Relaxed structures from a DFT study of these cases:
- solid C7H20BNSi (SMILES [BH3-][N+]1([Si](C)(C)C)CCCC1); molecular crystal
- gaseous C7H20BNSi (SMILES [BH3-][N+]1([Si](C)(C)C)CCCC1)

They can include metastable forms, forms that only their symmetry keeps from distorting, and reference structures, such as a clean host or a free molecule. Many lattices were held, and may come from another functional.

The crystal (C7H20BNSi), relaxed in rev-vdW-DF2 with the lattice free:
{"group": "P2_1/c", "cell": {"a": 8.533, "b": 10.194, "c": 12.428, "beta": 115.96}, "sites": [["B", "4e", 0.4731, 0.246, 0.4641], ["C", "4e", 0.1033, 0.7041, 0.169], ["C", "4e", 0.1101, 0.6155, 0.8659], ["C", "4e", 0.1637, 0.5823, 0.4096], ["C", "4e", 0.3036, 0.2034, 0.1366], ["C", "4e", 0.3312, 0.1461, 0.6455], ["C", "4e", 0.4806, 0.1474, 0.1561], ["C", "4e", 0.4839, 0.6242, 0.8435], ["H", "4e", 0.0224, 0.5627, 0.372], ["H", "4e", 0.0318, 0.115, 0.6905], ["H", "4e", 0.0399, 0.2043, 0.3643], ["H", "4e", 0.1337, 0.6081, 0.96], ["H", "4e", 0.1365, 0.7173, 0.6217], ["H", "4e", 0.1402, 0.6095, 0.1442], ["H", "4e", 0.1646, 0.5272, 0.8437], ["H", "4e", 0.2016, 0.1754, 0.0482], ["H", "4e", 0.2137, 0.5971, 0.5067], ["H", "4e", 0.2275, 0.0057, 0.8953], ["H", "4e", 0.2334, 0.0968, 0.5657], ["H", "4e", 0.2669, 0.1661, 0.2056], ["H", "4e", 0.3223, 0.1062, 0.7249], ["H", "4e", 0.3263, 0.1995, 0.4267], ["H", "4e", 0.3907, 0.6117, 0.7484], ["H", "4e", 0.434, 0.6771, 0.0649], ["H", "4e", 0.437, 0.6347, 0.2472], ["H", "4e", 0.4693, 0.1411, 0.93], ["H", "4e", 0.4733, 0.5395, 0.8946], ["H", "4e", 0.4738, 0.0546, 0.1093], ["N", "4e", 0.4394, 0.7484, 0.8903], ["Si", "4e", 0.2018, 0.7302, 0.3351]]}

A free molecule (1 B, 7 C, 20 H, 1 N and 1 Si atoms), relaxed in rev-vdW-DF2:
30
pbc="F F F"
H -2.352 1.008 0.232
H -0.942 1.687 1.521
H -1.963 0.008 1.952
H -0.9 -2.164 2.535
H 0.236 -3.124 1.566
H -1.515 -3.284 -0.054
H -2.452 -2.034 0.801
H 0.611 -0.351 2.159
H 1.407 -1.249 0.83
H -1.797 -0.788 -1.173
H -0.226 -1.655 -1.257
H -1.115 1.627 -2.263
H -0.97 2.837 -0.969
H 0.231 2.79 -2.296
H 2.516 0.692 -2.288
H 1.183 -0.407 -2.686
H 2.307 -0.802 -1.36
H 2.416 2.639 -0.011
H 1.238 2.439 1.313
H 2.511 1.216 1.044
B -1.512 0.707 1.063
C -0.409 -2.233 1.556
C -1.457 -2.293 0.418
C 0.434 -0.971 1.272
C -0.988 -1.233 -0.58
C -0.398 2.175 -1.632
C 1.76 0.018 -1.851
C 1.811 1.903 0.545
N -0.36 -0.17 0.275
Si 0.693 1.013 -0.661
